- gas-phase dissociation Hdmpd → CH3CCHC(CH2)CH3 + CH3, parent molecule: 2,4-dimethyl-1,3-pentadiene: PBE0-D3(BJ)//ωB97X-D3(BJ) (remark: not checked against measurements) bond dissociation energy at 0 K 3.95 eV
- amorphous SiO2 slab with 4.1 Si-bound CH3 groups per nm² of surface, etch step (*O)3Si(CH3) + HF(g) + HF(g) → (*O)2SiF(CH3) + *OH + HF(g) (HF breaking the Si-O back bond, with a second HF as the proton's relay), initial coordination shell of the reacting Si: 3 O at 1.62, 1.64 and 1.67 Å plus 1 C at 1.85 Å, scissile bond 1.62 Å, supercell area 1.45 nm²: r2SCAN+rVV10 (remark: this method missed its lab check on barriers; may include the release of crowding strain; one patch of a glass that a learned potential made; one site of one small amorphous model) activation barrier (from the adsorbed state) 0.74 eV, transition-state energy (relative to the separated reactants) -0.21 eV, reverse barrier (from the adsorbed products) 0.39 eV
- the gas-phase ligand exchange SiBr4 + AlH3 → SiHBr3 + AlH2Br: r2SCAN-D4//ωB97X-D3(BJ) (remark: not checked against measurements) transition-state enthalpy at 298 K (relative to the separated reactants, singlet path, step 2 of 2) -8.7 kJ/mol
- formation of [RuF4(H2O)2]⁻ from [RuF3(H2O)3] and F⁻ in water with release of H2O: r2SCAN-D4/SMD//B3LYP-D4 with 12 explicit outer waters (remark: the same calculation in ωB97M-V/SMD missed its lab check; the method's mean absolute error on like measurements is 1.9 log units) log10 of the binding constant at 25 °C -1.7
- gas-phase dissociative ionization e⁻ + NEtMe2 → (CH3)2NCHCH3⁺ + H + 2 e⁻, parent molecule: ethyldimethylamine: r2SCAN-D4//ωB97X-D3(BJ) thermochemical threshold energy at 0 K 8.87 eV
- the gas-phase reaction Sb(NEt2)3 → Sb(NHEt)(NEt2)2 + C2H4: ωB97M-V//PBE0-D3(BJ) (remark: not checked against measurements) activation enthalpy at 298 K (one step) 260.9 kJ/mol, Gibbs energy of activation at 298 K and 1 bar (one step) 262 kJ/mol, Gibbs energy of activation at 500 K and 1 bar (one step) 262 kJ/mol, Gibbs energy of activation at 700 K and 1 bar (one step) 262 kJ/mol
- antipolar Pbca Hf0.5Zr0.5O2 with a cation-site Ge fraction of 6.25% and an uncompensated O-site vacancy fraction of 3.12%, fully relaxed, single Hf15Zr15Ge2O62 SQS: LDA (remark: not checked against measurements) energy relative to the polar Pca21 phase -10.2 meV per formula unit
- InGaZnO4 in No. 10, nitrogen-for-oxygen substitution, Ga and Zn ordered in rows, charge 0, spin 1/2, on the O site with 2 Ga and 2 Zn at a mean 2.03 Å, about Cs symmetry, nucleus: In with 6 O at 2.14 to 2.22 Å, 3.22 Å from the atom with the most spin: PBEsol on HSE06 geometries quadrupole coupling eQVzz/h of ¹¹⁵In 147 MHz, net spin on the atom (in its Voronoi cell) -0.001 electrons
- AlCpCl2 adsorbed on Al/Ir-terminated IrAl(110): rev-vdW-DF2 (remark: this method missed its lab check) adsorption energy (negative if bound) -3.14 eV, formation energy (against Al(s), CH4(g), HCl(g) and H2(g)) 0.52 eV
- a-SiOCN (11 at.% H, Si40O40N18C10H14 supercell), reaction Si-O + HF → Si-F + H-O of one molecule with one Si-O bond, typical-bond average, N = 3: PBE0-D3(BJ) on r2SCAN+rVV10 geometries (remark: barely checked against measurements; the glass is a bond-switching model; probably about 0.2 eV too low, to judge by coupled cluster on molecules; at some sites the attacked bond doesn't fully break; at some sites a higher saddle may lie on the way) transition-state energy (relative to the free gas and the empty glass) 1.28 eV, activation barrier (from the molecule's lowest state beside the bond) 1.79 eV
- non-crystalline In–Ga–Zn oxide with [In]:[Ga]:[Zn] = 2:2:1, In atom (bonded to 6 O at 2.10 to 2.25 Å), undefected host, quenched structure no. 8: r²SCAN (remark: such values missed their lab check, which had only other elements; a learned potential made the glass) quadrupole coupling C_Q of ¹¹⁵In 128 MHz, field-gradient asymmetry η 0.30
- aminated monoclinic HfO2(001), with 3.8 bridging NH2 and 3.8 bridging OH per nm², after adsorbing 1.9 HF per nm², 1.05 nm² cell: HSE06//r2SCAN+rVV10 (remark: a rebuilt layer, which a real surface needn't reach; the starting surface has a lower form) highest occupied level of the slab (relative to vacuum) -5.90 eV, lowest unoccupied level of the slab (relative to vacuum) -0.69 eV
- MgO, fluorine-boron pair (F_O–B_Mg), charge +1, Cs symmetry, atom: the defect's F, with 5 Mg as neighbours: r²SCAN on-site force constant (stiffest axis, with all other atoms held) 9.24 eV/Å², on-site force constant (middle axis, with all other atoms held) 5.77 eV/Å², on-site force constant (softest axis, with all other atoms held) 5.62 eV/Å²
- gas-phase reaction TeMe(CF3) → TeMe + CF3: CCSD(T)//PBE0-D3(BJ) (remark: spin-orbit coupling is treated only roughly) bond dissociation enthalpy at 298 K 219.8 kJ/mol
- attack of HF2⁻, accompanied by NH4⁺, that cleaves the Ge–Si bond of Ge(SiH3)(OH)2-SiH3 (a molecular model of SiGe) in water, associative reaction path, 1 M etchant as a preformed complex, 3 added explicit waters: PBE0-D3(BJ)/SMD//B3LYP-D4 (remark: this method missed its lab check; the change with temperature is unreliable; ωB97M-V's barriers for Ge and SiGe are far above those from measured etch rates) log10 of the Eyring rate per bond in s⁻¹ (80 °C, 1 mol/L of preassociated etchant) -7.9
- non-crystalline In–Ga–Zn oxide with [In]:[Ga]:[Zn] = 5:1:3, Zn atom (bonded to 4 O; 2.98 Å from the defect) at an O vacancy (charge +2; the missing O was bonded to 2 In and 2 Zn; nearest metals In at 2.4 Å, Zn at 2.5 Å, Zn at 2.5 Å, In at 2.7 Å and Zn at 3.0 Å): HSE06 on r2SCAN geometries (remark: such values missed their lab check; a learned potential made the glass) quadrupole coupling C_Q of ⁶⁷Zn 15.7 MHz
- the 180° domain wall on (100) in polar orthorhombic (Pca21) Hf0.5Zr0.5O2, with the tetragonal pattern kept and the polar layers shifted by half a cell, cations ordered in planes that alternate along c, at -3% biaxial strain across the polar axis: HSE06 on r2SCAN+rVV10 geometries (remark: not checked against measurements) wall energy 492.3 mJ/m², barrier for the whole wall to move one step (with oxygen staying in its cation tetrahedron) 3.6 mJ/m²
- C adatom overlayer on W(110), surface cell area 1.14 nm²: optB88-vdW//rev-vdW-DF2 (remark: the surface itself rearranges) mean formation energy per adsorbate (7.0 per nm², against CH4(g) and H2(g)) 0.87 eV, mean formation energy per adsorbate (10.5 per nm², against CH4(g) and H2(g)) 1.02 eV, mean formation energy per adsorbate (12.3 per nm², against CH4(g) and H2(g)) 1.13 eV, mean formation energy per adsorbate (13.2 per nm², against CH4(g) and H2(g)) 1.19 eV
- the transition state of the gas-phase reaction CH3CH2SH + cyclo[OSiH2OSiH2OSiH2] → CH3CH2SSiH2OSiH2OSiH2OH, singlet path; second reactant: a molecular model of a siloxane ring of three Si; surface modeled: silica: ωB97X-D3(BJ) H-S distance (breaking bond) 1.81 Å, H-S Mayer bond order (breaking bond) 0.41, Si-O distance (breaking bond) 1.83 Å, Si-O Mayer bond order (breaking bond) 0.69, H-O distance (forming bond) 1.08 Å, H-O Mayer bond order (forming bond) 0.58
- Si, iron-zinc pair (Fe_i–Zn_Si), charge -1, spin 3/2, about C3v symmetry, nucleus: Si with 4 Si at 2.35 to 2.36 Å, 4.61 Å from the atom with the most spin, mean of 3 alike: HSE (remark: the isotropic part lacks core polarization) isotropic ²⁹Si hyperfine coupling a -2.80 MHz, axial ²⁹Si hyperfine coupling b (A∥ = a + 2b) -0.37 MHz
- Ca2Pd2Cd in No. 71, structure optimized with r2SCAN, axes chosen so that c > b > a: HSE ballistic conductance per area (across the (001) plane) 0.422 ×10¹⁵ S/m², ballistic conductance per area (across the (100) plane) 0.621 ×10¹⁵ S/m², ballistic conductance per area (across the (010) plane) 0.498 ×10¹⁵ S/m², ballistic conductance per area (across the (110) plane) 0.589 ×10¹⁵ S/m², ballistic conductance per area (across the (101) plane) 0.619 ×10¹⁵ S/m², ballistic conductance per area (across the (011) plane) 0.488 ×10¹⁵ S/m²
- dissociation of adsorbed Mo(NH)Br3 into adsorbed Mo(NH)Br2 and Br on Mo/N-terminated β-Mo2N(001): r2SCAN+rVV10//rev-vdW-DF2 (remark: this method puts whole depositions too far uphill; the program warned about an electronic state) reaction energy (each species adsorbed separately) -0.14 eV
- InP, oxygen in an interstitial position, BTE-RTA at 300 K, neutral defect density of 1e20 cm^-3: PBEsol (partly with r2SCAN force constants) + T-matrix and Boltzmann transport (remark: the same calculation in r2SCAN missed its lab check; rough, as an atom is too loosely held to be harmonic) phonon frequency (below which 50% of the heat is carried) 1.2 THz, phonon mean free path (below which 50% of the heat is carried) 170 nm
- amorphous-phase Ga2O3, O atom (bonded to 3 Ga; 3.12 Å from the defect) at an O vacancy holding one H (charge -1; as H on metal; the missing O was bonded to 4 Ga; nearest metals Ga at 1.9 Å, Ga at 2.1 Å, Ga at 2.2 Å, Ga at 2.3 Å and Ga at 3.2 Å): HSE06 on r2SCAN geometries (remark: such values missed their lab check; a learned potential made the glass; metals trap two of the electrons, and in HSE06 such forms are almost never as stable as charge +1) quadrupole coupling C_Q of ¹⁷O 5.59 MHz